formula & space group & case & theory & result & lab value \\
\hline
Li5Ag3 & Cmmm & - & DFT (r2SCAN) & volumetric mass density 4.646 g cm⁻³; average nearest-neighbor distance ⟨dNN⟩ 2.734 Å; unit-cell edge length a 6.724 Å; unit-cell parameter b 8.729 Å; unit-cell edge length c 4.364 Å; mean distance between the lithium site and the 12 closest atoms 2.867 Å & - \\
rhombohedral NaSbSe2 & R-3m & (11-20) in-plane biaxial strain of +0.75% & hybrid DFT (HSE06) & calculated energy gap 1.12 eV & unstrained NaSbSe2 (Fm-3m): band gap = 1.3 eV (298 K, approximate) \\
PdAg & P-6m2 & - & DFT (r2SCAN) & heat of formation -0.07 eV atom⁻¹ & - \\
tetragonal RuPtGa2 intermetallic & P4/mmm & - & PET-OMat-S (machine-learned potential) & heat of formation -0.46 eV atom⁻¹ & - \\